DFT results

NbMo5 [Cmmm], (130) surface by r2SCAN+rVV10 → specific surface energy 3.48 J/m²
calcium copper mercury oxide (Ca14CuHgO16) [Pmmm] by r2SCAN+U → volume per atom 13.6 A^3/atom
intermetallic In2Bi [P6_3/mmc] by DFT (LDA) → heat of formation 0.01 eV/atom
2H-tungsten disulfide by DD-r2SCANH with spin-orbit coupling → DD-r2SCANH minimum direct gap minus fundamental gap 0.57 eV
lanthanum indium antimonide (La2InSb4) [P-4m2] by r2SCAN+rVV10, from the optical spectrum → plasma frequency of the Drude term 3.87 eV
strontium calcium silicide (SrCa3Si4) [Pmm2] by DFT-r2SCAN → magnetic moment per atom 0.00 Bohr magnetons per atom
Zr2Si (dizirconium silicide) [I4/mcm], (332) face by r2SCAN+rVV10 → E_vac − EF 3.99 eV
intermetallic Ba3Ag2 [I4/mmm] by r2SCAN+rVV10 → ρ_calc 5.40 g cm⁻³, formation energy ΔEcp relative to the most competing phases 16 meV per atom, atomization energy per atom 2.78 eV/atom, DOS at the Fermi level 0.96 per eV per atom
Cu2 S1 Se2 Si1 [Cmc2_1] by AMSET without the carriers' screening of phonons (r2SCAN's bands fitted to HSE06's, with spin-orbit coupling) → relative contribution of polar optical phonons to electron scattering in the pure crystal at 600 K 71 %, AMSET n-type PF_best/PF_worst at 600 K and the optimal doping for the best axis 1.7, AMSET-calculated best-axis power factor (PF) at 600 K, maximized over electron concentration 23.0 μW/(cm K²), electrical conductivity σ calculated with AMSET for 10¹⁹ cm⁻³ electron doping at 600 K 44 S/cm, electron mobility at n = 10¹⁹ cm⁻³ and 600 K (AMSET) 27 cm²/(V s)
lithium thorium nitride (Li2ThN2) [P-3m1] by DFT-r2SCAN → heat of formation -1.21 eV/atom
N1 Si1 Y3 [P4/mbm] by DFT-PBEsol → modulus of elasticity in shear 54 GPa, Young modulus 137 GPa
FeCo7 [Im-3m] by revTPSS → volume per atom 10.7 A^3/atom
Au2 Ba1 Se4 Si1 [C222_1] by r2SCAN+rVV10 → volume per atom 26.6 A^3/atom
vanadium aluminum carbide (V3Al2C) [P4_132] by DFT-r2SCAN → magnetic moment per atom 0.00 Bohr magnetons per atom
As2 Ba1 Ca2 O8 [R-3] by DFT-r2SCAN → κL along the highest-κ direction at 300 K (r2SCAN, BTE) 2.22 W/(m·K)
Nd2 O4 [C2/m] by Boltzmann equation in the hybrid HSE06 → off-diagonal share of the lattice thermal conductivity at 300 K in an HSE06 BTE calculation 1.69 %, ratio of largest to smallest principal lattice thermal conductivity at 300 K from the phonon Boltzmann equation at the HSE06 level 1.41, HSE06-BTE phonon thermal conductivity at 300 K, minimised over all directions 7.87 W/(m·K), mean fractional phonon linewidth ⟨Γ/ω⟩ at T = 300 K from HSE06 1.7 %, orientation-averaged phonon thermal conductivity at 300 K calculated with the HSE06 hybrid functional 10.02 W/(m·K)
Hg2GeSiP4 [I-4] by TASK → calculated energy difference ΔEg between the smallest direct and fundamental band gaps in TASK 0.16 eV
barium magnesium chloride (BaMg2Cl6) [P-31m], (11-22) face by DFT-r2SCAN → specific surface energy 0.30 J/m²
Y3In5O12 [Ia-3d] by Boltzmann equation in r2SCAN → average phonon linewidth-to-frequency ratio at 300 K from the Boltzmann transport equation with r2SCAN 4.90 %
rubidium lead oxide (Rb2Pb4O7) [P-1], (-221) face by DFT-r2SCAN → specific surface energy 0.50 J/m²
gadolinium tungsten oxide (Gd2W4O15) [P2_1/c] by r2SCAN+U+rVV10 (remark: the magnetic order is undecided) → maximum atomic magnetic moment μ_max 6.86 Bohr magnetons, volume magnetization μ0M 0.00 T, energy of the lowest non-ferromagnetic order relative to the ferromagnetic state 0.0 meV per magnetic atom
hafnium beryllium nitride (Hf3BeN) [Cmcm] by DFT-r2SCAN → heat of formation -0.93 eV/atom
lead sulfide (Pb6S5) [C2/m] by r2SCAN+rVV10 → magnetic moment per atom 0.00 Bohr magnetons per atom
calcium rhenium nitride (Ca4ReN4) [P-1] by DFT-PBEsol → volume per atom 14.9 A^3/atom
copper manganese sulfide (Cu4MnS4) [I-42m] by DFT-r2SCAN → heat of formation -0.45 eV/atom
C15b YMgNi4 by Meep, on r2SCAN → WGP ER (λ = 193 nm) 9.1 dB, WGP transmittance at 193 nm 27 %
Ba3Gd2O5(O2) [C2/m] by HSE06, on the structure from r2SCAN, of the electrons alone, at long wavelengths → optical birefringence from the HSE06 hybrid functional 0.037, n_HSE06 1.885
calcium rhodium germanide (Ca2Rh3Ge) [R-3m], (10-11) face by DFT-r2SCAN → specific surface energy 1.33 J/m²
intermetallic La2Au3In5 [Cmc2_1] by DFT-r2SCAN → ρ_calc 9.98 g cm⁻³, formation energy ΔEcp relative to the most competing phases -4 meV per atom, atomization energy per atom 3.69 eV/atom, DOS at the Fermi level 0.42 per eV per atom
Er2CuGe4O12 [P-1] by Boltzmann equation in r2SCAN (remark: without scattering by spins) → ratio of maximum to minimum directional lattice thermal conductivity at 300 K from the Boltzmann transport equation with the r2SCAN functional 1.38, smallest principal value of the lattice thermal conductivity tensor at 300 K from the Boltzmann transport equation with r²SCAN 3.51 W/(m·K), r2SCAN direction-averaged lattice thermal conductivity κL at 300 K 4.25 W/(m·K)
calcium dysprosium scandium selenide (CaDyScSe4) [P2/m] by DFT-r2SCAN (remark: 4f moments left out) → magnetic moment per atom 0.00 Bohr magnetons per atom
As1 Cr1 Se3 [C2/m] by r2SCAN+rVV10 → volume per atom 23.4 A^3/atom